Task: estimate the GGA-PBE result for the indium aluminum nitride InAl2N3 (P3m1) (+3% uniaxial strain along [11-20], other dimensions held).
Answer: mean distance to the nearest neighbour 1.944 Å, shortest distance from Al to its first shell of neighbours 1.879 Å and longest distance from Al to its first shell of neighbours 2.009 Å

Task: estimate the GGA-PBEsol result for ZrW (Cmmm) (on the lattice of ZrTa).
Answer: mean distance to the nearest neighbour 2.902 Å and mean distance from the W site to its 14 nearest neighbours 3.129 Å

Q: What does r2SCAN meta-GGA give for the indium copper oxide In3Cu5O4 (C2) (+2% biaxial strain in the (001) plane, other dimensions held)?
A: The mean distance to the nearest neighbour is 1.958 Å, the shortest distance from O to its first shell of neighbours is 1.818 Å and the longest distance from O to its first shell of neighbours is 1.850 Å.

Task: estimate the GGA-PBEsol result for Ta2SiGe (Pmm2) (+1.5% uniaxial strain along [010], other dimensions held).
Answer: mean distance to the nearest neighbour 2.690 Å, shortest distance from Ta to its first shell of neighbours 2.678 Å and longest distance from Ta to its first shell of neighbours 3.175 Å